Computed values

Crystal, Symmetry, Functional, Remark, Photon energy hν at the 1 per micron onset of direct absorption [eV], Theoretical onset–gap separation (E_onset − E_gap) [eV], Photon energy hν at the 10 per micron onset of direct absorption [eV], α_direct at λ = 589 nm [per μm], Ideal solar conversion efficiency of a 0.5 micron thick PV cell without phonon-assisted absorption [%]
beta-Bi₅O₇I, -, r2SCAN+rVV10 shifted to the HSE06 gap, -, 3.91, 0.12, 4.03, 0.00, 0.1
PbLa₂F₈, No. 12, r2SCAN shifted to the HSE06 gap + SOC, -, 6.41, 0.00, 6.41, 0.00, 0.0
LiCaPaS₄, No. 74, r2SCAN+rVV10 shifted to the HSE06 gap, -, 3.07, 0.26, 3.37, 0.00, 4.0
Ba₂Cu₂VF₁₂, No. 2, r2SCAN+U shifted to the HSE06 gap, -, 3.24, 0.00, 3.27, 0.00, 1.4
HgGaCl3, P21, r2SCAN+rVV10 shifted to the HSE06 gap, -, 3.73, 0.02, 4.09, 0.00, 0.4
Li₃VO₄·6H₂O, No. 146, r2SCAN shifted to the HSE06 gap, -, 5.81, 0.04, 5.81, 0.00, 0.0
NaInP₂S₆, No. 43, r2SCAN+rVV10 shifted to the HSE06 gap, -, 3.67, 0.34, 4.32, 0.00, 0.7
Na3LiPt2O6, C2/m, r2SCAN shifted to the HSE06 gap, -, 3.81, 0.27, 4.02, 0.00, 0.2
La₃NpO₄Cl₄, No. 99, r2SCAN shifted to the HSE06 gap, -, 2.95, 0.25, 6.98, 0.00, 4.0
C₁₆H₁₇N₃O₂, No. 2, r2SCAN+rVV10 shifted to the HSE06 gap, -, 5.00, 0.11, 5.09, 0.00, 0.0
SmMoO₄Br, No. 2, r2SCAN shifted to the HSE06 gap, 4f levels left out, 3.96, 1.07, 4.53, 0.00, 0.6
C₁₁H₁₄N₄O₉Zn, No. 2, r2SCAN+rVV10 shifted to the HSE06 gap, -, 4.66, 0.81, 4.71, 0.00, 0.0
ZnH₂C₄O₄, No. 15, r2SCAN shifted to the HSE06 gap, -, 4.74, 0.05, 4.98, 0.00, 0.0
Sr₁₀Cu₅WMo₄O₃₀, No. 12, r2SCAN shifted to the HSE06 gap, -, 3.30, 0.04, 3.86, 0.00, 2.2
SrCaLaSbO₆, No. 7, r2SCAN shifted to the HSE06 gap, -, 6.06, 0.34, 6.31, 0.00, 0.0
BiFe₂GaO₆, No. 15, r2SCAN+U shifted to the HSE06 gap, -, 3.68, 0.24, 4.06, 0.00, 0.7